{"compound": "O-covered Mo(110) (0.50 ML, threefold sites, 2×1)", "system": "surface Mo atom (bonded to 2 O and 10 Mo, and to Br of the adsorbate; 1.1 Å below the adsorbate-free surface's top heavy atom) beside reacted HBr (split into Br (on Mo) and H (on Mo)), coverage 0.89 per nm²", "method": "r2SCAN+rVV10", "remark": "other products may be lower", "smallest bond length d(Mo–O) [angstrom]": 2.06, "max. Mo-O bond distance [angstrom]": 2.08, "smallest bond length d(Mo–Mo) [angstrom]": 2.67, "longest Mo–Mo bond [angstrom]": 3.17, "Mo(surface)-Br(adsorbate) bond distance [angstrom]": 2.73}
{"compound": "clean monoclinic ZrO2(-111) slab", "system": "Mo atom (in ClMoO2; bonded to 2 O and Cl, and to 2 O of the surface) of the adsorbed product of the step MoO2Cl2 → MoO2Cl* + Cl*, coverage 0.75 per nm²", "method": "r2SCAN+rVV10", "remark": "the product may have lower forms", "smallest bond length d(Mo–O) [angstrom]": 1.72, "max. Mo-O bond distance [angstrom]": 1.76, "Mo–Cl bond length [angstrom]": 2.26, "shortest Mo(adsorbate)–O(surface) bond length [angstrom]": 1.84, "maximum Mo–O bond distance to the substrate [angstrom]": 2.23, "vertical position with respect to the top non-H surface atom prior to adsorption [angstrom]": 1.0}